| Compound | Symmetry | System | Method | Remark | Result |
|---|---|---|---|---|---|
| tetragonal AgBGeO4 | I-4, No. 82 | - | r2SCAN meta-GGA | doubtful | hole mass (harmonic mean over directions) 3.283 m_e |
| orthorhombic GeHgSe | Pmn21, No. 31 | - | HSE12 | - | theoretical band gap 0.00 eV |
| orthorhombic Ca2MgPt2 | Immm, No. 71 | (100) slab, 8.6 Å thick film | DFT (PBEsol) | doubtful | density of states within about 0.2 eV of the Fermi level 0.445 states/eV per atom |
| rhombohedral AlBa2Pt2 | R-3m, No. 166 | (11-20) slab, 8.7 Å thick film | DFT (PBEsol) | - | work function 2.54 eV |